Simulation summary

crystal & space group & case & method & remark & computed E$_{gap}$ [eV] \\
\hline
BiSbS3 & C2/m & - & TPSS & - & 0.57 \\
Cd$_{2}$PI & R3m & -1.5% biaxial strain in the (0001) plane, other dimensions held & DFT-LDA & doubtful: the gap is so narrow that the bands may be crossed or inverted & 0.04 \\